crystal & case & functional & remark & result \\
\hline
amorphous In-Zn-O with In:Zn = 1:3 & Zn atom (bonded to 2 O and 1 H; to 4 O without the defect; 1.48 Å from the defect) at an O vacancy holding one H (charge -1; as H on metal; the missing O was bonded to 1 In and 3 Zn; nearest metals Zn at 1.5 Å, Zn at 1.8 Å, In at 2.0 Å, Zn at 2.5 Å and Zn at 3.1 Å) & r2SCAN meta-GGA & not checked against measurements; a learned potential made the glass; it may ionize in a larger cell; metals trap two of the electrons, and in HSE06 such forms are almost never as stable as charge +1; without the cell's charged background, about 0.2 eV higher per unit of positive charge; with the core hole its sign may differ & initial-state Zn 1s binding-energy shift (relative to its element's mean in the defect-free film) 1.16 eV; initial-state Zn 1s binding-energy shift (relative to the same atom without the defect) 0.82 eV \\
non-crystalline InGaZnO$_{4}$ & Zn atom (bonded to 3 O; to 4 O without the defect; 2.16 Å from the defect) at an O vacancy holding one H (charge -1; as H on metal; the missing O was bonded to 1 In, 1 Ga and 1 Zn; nearest metals Ga at 1.4 Å, In at 1.7 Å, Zn at 2.2 Å, Zn at 3.3 Å and In at 3.5 Å) & r2SCAN meta-GGA & not checked against measurements; a learned potential made the glass; metals trap two of the electrons, and in HSE06 such forms are almost never as stable as charge +1; without the cell's charged background, about 0.2 eV higher per unit of positive charge; with the core hole its sign may differ & initial-state Zn 1s binding-energy shift (relative to its element's mean in the defect-free film) 0.74 eV; initial-state Zn 1s binding-energy shift (relative to the same atom without the defect) 0.78 eV \\
amorphous mixed oxide of indium, gallium and zinc in the atomic proportions 3:1:2 & Zn atom (bonded to 4 O; 3.92 Å from the defect) at an O vacancy holding one H (charge +1; as H on metal; the missing O was bonded to 2 In and 2 Zn; nearest metals Zn at 1.9 Å, In at 2.1 Å, In at 2.9 Å, Zn at 3.1 Å and Ga at 3.1 Å) & r2SCAN meta-GGA & not checked against measurements; a learned potential made the glass; without the cell's charged background, about 0.2 eV higher per unit of positive charge; with the core hole its sign may differ & initial-state Zn 1s binding-energy shift (relative to its element's mean in the defect-free film) 0.31 eV; initial-state Zn 1s binding-energy shift (relative to the same atom without the defect) 0.28 eV \\
amorphous In-Ga-Zn oxide (In:Ga:Zn = 1:3:2) & Zn atom (bonded to 4 O; 3.06 Å from the defect) at interstitial H (charge +1; as a hydroxyl; nearest metals Zn at 2.4 Å, Ga at 2.4 Å, In at 2.7 Å, Zn at 3.1 Å and In at 3.1 Å) & r2SCAN meta-GGA & not checked against measurements; a learned potential made the glass; without the cell's charged background, about 0.2 eV higher per unit of positive charge; with the core hole its sign may differ & initial-state Zn 1s binding-energy shift (relative to its element's mean in the defect-free film) -0.42 eV; initial-state Zn 1s binding-energy shift (relative to the same atom without the defect) 0.26 eV \\
amorphous mixed oxide of indium, gallium and zinc in the atomic proportions 1:3:6 & Zn atom (neighbours O at 1.88, 1.89 and 1.92 Å; nearest metal Ga at 3.00 Å; 2.76 Å from the defect) at an O vacancy (charge +2; the missing O was bonded to 1 In and 3 Zn; nearest metals Zn at 2.2 Å, In at 2.4 Å, Zn at 2.8 Å, Ga at 3.0 Å and Zn at 3.0 Å) & r2SCAN meta-GGA & not checked against measurements; a learned potential made the glass; without the cell's charged background, about 0.2 eV higher per unit of positive charge; with the core hole its sign may differ & initial-state Zn 1s binding-energy shift (relative to its element's mean in the defect-free film) 0.67 eV; initial-state Zn 1s binding-energy shift (relative to the same atom without the defect) 0.79 eV \\
amorphous mixed oxide of indium, gallium and zinc in the atomic proportions 5:1:6 & Zn atom (bonded to 4 O; 3.02 Å from the defect) at interstitial H (charge -1; as H on metal; nearest metals Zn at 1.7 Å, Zn at 1.7 Å, Ga at 2.8 Å, Zn at 3.0 Å and In at 3.1 Å) & r2SCAN meta-GGA & not checked against measurements; a learned potential made the glass; usually not the lowest form at this charge; without the cell's charged background, about 0.2 eV higher per unit of positive charge; with the core hole its sign may differ & initial-state Zn 1s binding-energy shift (relative to its element's mean in the defect-free film) -0.13 eV; initial-state Zn 1s binding-energy shift (relative to the same atom without the defect) -0.07 eV \\
amorphous mixed oxide of indium, gallium and zinc in the atomic proportions 2:1:2 & Zn atom (bonded to 3 O; 3.60 Å from the defect) at interstitial H (charge -1; as a hydroxyl; nearest metals In at 2.6 Å, Zn at 2.7 Å, In at 2.7 Å, In at 2.7 Å and In at 2.8 Å) & r2SCAN meta-GGA & not checked against measurements; a learned potential made the glass; it may ionize in a larger cell; metals trap two of the electrons, and in HSE06 such forms are almost never as stable as charge +1; includes a lasting rearrangement of the glass; without the cell's charged background, about 0.2 eV higher per unit of positive charge; with the core hole its sign may differ & initial-state Zn 1s binding-energy shift (relative to its element's mean in the defect-free film) 0.28 eV; initial-state Zn 1s binding-energy shift (relative to the same atom without the defect) 0.03 eV \\
amorphous mixed oxide of indium, gallium and zinc in the atomic proportions 1:2:1 & Zn atom (neighbours O at 1.91, 1.94 and 2.18 Å; H at 1.61 Å; nearest metal Ga at 3.14 Å; 1.61 Å from the defect) at interstitial H (charge -1; as H on metal; nearest metals Zn at 1.6 Å, In at 1.9 Å, Ga at 2.8 Å, In at 2.9 Å and In at 2.9 Å) & r2SCAN meta-GGA & not checked against measurements; a learned potential made the glass; usually not the lowest form at this charge; without the cell's charged background, about 0.2 eV higher per unit of positive charge; with the core hole its sign may differ & initial-state Zn 1s binding-energy shift (relative to its element's mean in the defect-free film) 0.17 eV; initial-state Zn 1s binding-energy shift (relative to the same atom without the defect) -0.12 eV \\
amorphous mixed oxide of indium, gallium and zinc in the atomic proportions 1:1:2 & Zn atom (bonded to 4 O; 3.91 Å from the defect) at interstitial H (charge -1; as a hydroxyl; nearest metals Zn at 2.4 Å, Zn at 2.4 Å, Zn at 2.5 Å, Ga at 2.8 Å and In at 3.0 Å) & r2SCAN meta-GGA & not checked against measurements; a learned potential made the glass; it may ionize in a larger cell; metals trap two of the electrons, and in HSE06 such forms are almost never as stable as charge +1; without the cell's charged background, about 0.2 eV higher per unit of positive charge; with the core hole its sign may differ & initial-state Zn 1s binding-energy shift (relative to its element's mean in the defect-free film) -0.10 eV; initial-state Zn 1s binding-energy shift (relative to the same atom without the defect) 0.06 eV \\
amorphous In-Ga-Zn oxide (In:Ga:Zn = 4:2:3) & Zn atom (bonded to 4 O; 3.76 Å from the defect) at an O vacancy holding one H (charge +1; as H on metal; the missing O was bonded to 3 In and 1 Zn; nearest metals In at 1.9 Å, Zn at 2.0 Å, In at 2.5 Å, In at 3.1 Å and Zn at 3.5 Å) & r2SCAN meta-GGA & not checked against measurements; a learned potential made the glass; without the cell's charged background, about 0.2 eV higher per unit of positive charge; with the core hole its sign may differ & initial-state Zn 1s binding-energy shift (relative to its element's mean in the defect-free film) -0.42 eV; initial-state Zn 1s binding-energy shift (relative to the same atom without the defect) -0.36 eV \\
amorphous mixed oxide of indium, gallium and zinc in the atomic proportions 5:1:3 & Zn atom (bonded to 4 O; 3.63 Å from the defect) at an O vacancy holding two H (charge 0; as two H on metals; the missing O was bonded to 3 In and 1 Ga; nearest metals Ga at 1.9 Å, In at 2.3 Å, In at 2.3 Å, In at 2.4 Å and In at 3.5 Å) & r2SCAN meta-GGA & not checked against measurements; a learned potential made the glass; with the core hole its sign may differ & initial-state Zn 1s binding-energy shift (relative to its element's mean in the defect-free film) 0.30 eV; initial-state Zn 1s binding-energy shift (relative to the same atom without the defect) -0.01 eV \\
amorphous In-Zn-O with In:Zn = 1:2 & Zn atom (neighbours O at 1.95, 2.03, 2.04 and 2.49 Å; H at 1.69 Å; nearest metal In at 2.89 Å; 1.69 Å from the defect) at interstitial H (charge -1; as H on metal; nearest metals Zn at 1.7 Å, Zn at 1.8 Å, In at 2.1 Å, Zn at 3.1 Å and Zn at 3.7 Å) & r2SCAN meta-GGA & not checked against measurements; a learned potential made the glass; usually not the lowest form at this charge; without the cell's charged background, about 0.2 eV higher per unit of positive charge; with the core hole its sign may differ & initial-state Zn 1s binding-energy shift (relative to its element's mean in the defect-free film) 0.40 eV; initial-state Zn 1s binding-energy shift (relative to the same atom without the defect) -0.08 eV \\
amorphous Ga-Zn-O with Ga:Zn = 1:5 & Zn atom (bonded to 3 O; to 4 O without the defect; 3.64 Å from the defect) at interstitial H (charge -1; as a hydroxyl; nearest metals Zn at 2.4 Å, Zn at 2.4 Å, Zn at 2.6 Å, Zn at 2.6 Å and Zn at 3.3 Å) & r2SCAN meta-GGA & not checked against measurements; a learned potential made the glass; it may ionize in a larger cell; metals trap two of the electrons, and in HSE06 such forms are almost never as stable as charge +1; includes a lasting rearrangement of the glass; without the cell's charged background, about 0.2 eV higher per unit of positive charge; with the core hole its sign may differ & initial-state Zn 1s binding-energy shift (relative to its element's mean in the defect-free film) 0.37 eV; initial-state Zn 1s binding-energy shift (relative to the same atom without the defect) 0.35 eV \\
amorphous Ga-Zn-O with Ga:Zn = 1:1 & Zn atom (bonded to 4 O; 3.65 Å from the defect) (the lower in shift of 2 such) at an O vacancy holding two H (charge +2; as one H on metal and a hydroxyl; the missing O was bonded to 2 Ga and 2 Zn; nearest metals Ga at 1.8 Å, Zn at 2.6 Å, Zn at 2.9 Å, Ga at 3.0 Å and Zn at 3.1 Å) & r2SCAN meta-GGA & not checked against measurements; a learned potential made the glass; without the cell's charged background, about 0.2 eV higher per unit of positive charge; with the core hole its sign may differ & initial-state Zn 1s binding-energy shift (relative to its element's mean in the defect-free film) -0.76 eV; initial-state Zn 1s binding-energy shift (relative to the same atom without the defect) -0.02 eV \\
amorphous mixed oxide of indium, gallium and zinc in the atomic proportions 2:2:1 & Zn atom (neighbours O at 1.95, 1.96, 2.02 and 2.05 Å; nearest metal In at 3.05 Å), defect-free, melt-quenched sample 8 & r2SCAN meta-GGA & not checked against measurements; a learned potential made the glass & initial-state Zn 1s binding-energy shift (relative to its element's mean in the defect-free film) 0.41 eV \\
amorphous mixed oxide of indium, gallium and zinc in the atomic proportions 2:1:1 & Zn atom (bonded to 4 O; 3.79 Å from the defect) at an O vacancy (charge 0; the missing O was bonded to 1 Ga and 2 Zn; nearest metals Ga at 1.6 Å, Zn at 1.6 Å, Zn at 2.8 Å, Zn at 3.0 Å and Zn at 3.3 Å) & r2SCAN meta-GGA & not checked against measurements; a learned potential made the glass; with the core hole its sign may differ & initial-state Zn 1s binding-energy shift (relative to its element's mean in the defect-free film) -0.09 eV; initial-state Zn 1s binding-energy shift (relative to the same atom without the defect) -0.25 eV \\
amorphous In-Zn oxide (In:Zn = 1:1) & Zn atom (bonded to 4 O; 3.37 Å from the defect) at an O vacancy holding one H (charge +1; as H on metal; the missing O was bonded to 3 In and 1 Zn; nearest metals Zn at 1.9 Å, In at 2.2 Å, In at 2.6 Å, In at 2.7 Å and Zn at 2.7 Å) & r2SCAN meta-GGA & not checked against measurements; a learned potential made the glass; without the cell's charged background, about 0.2 eV higher per unit of positive charge; with the core hole its sign may differ & initial-state Zn 1s binding-energy shift (relative to its element's mean in the defect-free film) 0.32 eV; initial-state Zn 1s binding-energy shift (relative to the same atom without the defect) -0.02 eV \\
amorphous In-Zn-O with In:Zn = 1:5 & Zn atom (bonded to 5 O; 2.50 Å from the defect) at interstitial H (charge -1; as a hydroxyl; nearest metals Zn at 2.4 Å, Zn at 2.5 Å, Zn at 2.5 Å, Zn at 2.5 Å and Zn at 2.6 Å) & r2SCAN meta-GGA & not checked against measurements; a learned potential made the glass; it may ionize in a larger cell; metals trap two of the electrons, and in HSE06 such forms are almost never as stable as charge +1; without the cell's charged background, about 0.2 eV higher per unit of positive charge; with the core hole its sign may differ & initial-state Zn 1s binding-energy shift (relative to its element's mean in the defect-free film) 0.35 eV; initial-state Zn 1s binding-energy shift (relative to the same atom without the defect) 0.27 eV \\
amorphous In-Ga-Zn oxide (In:Ga:Zn = 1:1:4) & Zn atom (bonded to 5 O; 2.88 Å from the defect) at interstitial H (charge +1; as a hydroxyl; nearest metals Zn at 2.5 Å, In at 2.6 Å, Ga at 2.7 Å, In at 2.8 Å and Zn at 2.9 Å) & r2SCAN meta-GGA & not checked against measurements; a learned potential made the glass; without the cell's charged background, about 0.2 eV higher per unit of positive charge; with the core hole its sign may differ & initial-state Zn 1s binding-energy shift (relative to its element's mean in the defect-free film) -0.06 eV; initial-state Zn 1s binding-energy shift (relative to the same atom without the defect) 0.04 eV \\